{"compound": "HfO₂ (amorphous, initially bare) after HF adsorption to a surface coverage of 2.5 per square nanometer", "system": "1.20 nm² cell", "method": "r2SCAN+rVV10", "remark": "a rebuilt layer, which a real surface needn't reach; from a provisional projection; one patch of a glass that a learned potential made", "average F–Hf ICOHP of added F bonded to 2 Hf [eV]": -3.97, "mean fluorine–hafnium bond order (ICOBI) for added fluorine bound to 2 Hf": 0.41}